Calculated properties

[r²SCAN+rVV10] cubic perovskite cesium calcium chloride: total (electronic + ionic) dielectric constant = 8.3
[r²SCAN] Li2CoGe (space group F-43m): volume = 12.8 Å^3/atom
[r²SCAN] erbium phosphate (space group Cmcm): density = 5.57 g cm⁻³, formation energy with respect to competing phases = 106 meV atom⁻¹
[r²SCAN] Ti2RhSb3 (space group P-4m2): volume = 19.9 Å^3/atom
[r²SCAN] WRe (space group Pm-3m): volume = 15.3 Å^3/atom
[r²SCAN] Sc4N3H (space group R-3m): volume = 11.5 Å^3/atom
[r²SCAN] YIr3B (space group Pm-3m): density = 15.17 g cm⁻³, formation energy with respect to competing phases = 39 meV atom⁻¹, cohesive energy (E_coh) = 7.03 eV/atom, N(EF) = 0.47 per eV per atom
[r²SCAN+rVV10] Mg2GePCl5 (space group P3m1): density = 2.66 g cm⁻³, formation energy with respect to competing phases = 16 meV atom⁻¹, cohesive energy (E_coh) = 3.62 eV/atom
[r²SCAN] stannite copper zinc germanium sulfide (space group I-42m): average electron effective mass = 0.20 m₀
[r²SCAN] BaMg2Al2N4 (space group C2/m): density = 4.20 g cm⁻³, formation energy with respect to competing phases = -8 meV atom⁻¹, cohesive energy (E_coh) = 4.74 eV/atom
[HSE06] SrSnS3 (space group Pnma): calculated band gap Eg = 1.61 eV
[r²SCAN] FeCu2Be3 (space group P4/mmm): largest atomic magnetic moment = 2.36 μB, volume magnetization μ0M = 0.42 T, Fermi-level spin polarization magnitude = 9 %, energy by which FM order is favored over the best competing order = 5.6 meV per magnetic atom
[HSE06] Cu2SiSe3 (space group Cc): calculated smallest direct gap = 1.49 eV, density = 5.15 g cm⁻³, formation energy with respect to competing phases = -20 meV atom⁻¹ [experimental value: density 5.15 g/cm³ (β, monoclinic)]
[r²SCAN] SrCaN (space group R3m): minimum plasma energy over polarizations = 0.98 eV, solar absorptivity of a planar surface = 69 %, localized surface plasmon resonance quality factor −ε1/ε2 at 633 nm = 0.00, reflectivity R(λ = 633 nm) = 21 %, daylight transmittance at a film thickness of 10 nm = 65 %
[r²SCAN] BaPb3S4 (space group R-3m) (remark: without LO-TO splitting): highest phonon wavenumber at q = 0 (without LO–TO splitting) = 244 1/cm
[vdW-DF3-opt2] PbBi2CdO6 (space group R-3): magnetic moment = 0.00 μB per atom
[r²SCAN] potassium dichloroargentate (space group Pmn21) (remark: without LO-TO splitting): highest phonon wavenumber at q = 0 (without LO–TO splitting) = 193 1/cm
[r²SCAN+rVV10] NaLa2O2(PO4) (space group C2): calculated smallest direct gap = 5.17 eV
[r²SCAN, from the optical spectrum] ScGa3Al2 (space group P-3m1): free-carrier plasma energy = 4.35 eV
[r²SCAN] RaTaO3 (space group Pm-3m): density = 10.68 g cm⁻³, formation energy with respect to competing phases = 59 meV atom⁻¹, cohesive energy (E_coh) = 6.62 eV/atom, N(EF) = 0.24 per eV per atom
[vdW-DF3-opt2] Ta2Se3S3 (space group Pm): density = 7.37 g cm⁻³, formation energy with respect to competing phases = 31 meV atom⁻¹, N(EF) = 0.26 per eV per atom
[r²SCAN+rVV10] calcium tellurite (space group P21/c): density = 4.36 g cm⁻³, formation energy with respect to competing phases = 20 meV atom⁻¹, cohesive energy (E_coh) = 4.82 eV/atom
[r²SCAN] RbFeZnAs2 (space group I-4m2): electron density-of-states effective mass = 1.17 m₀, electron effective mass in the lightest direction = 1.11 m₀, effective electron mass mn* in the direction of largest mass = 1.81 m₀, energy of the next band above the CBM at the same k-point, relative to the CBM = 0.24 eV, hole DOS mass = 0.54 m₀, mh* along the lightest direction = 0.44 m₀
[r²SCAN] SrAl7P (space group I4mm): magnetic moment = 0.00 μB per atom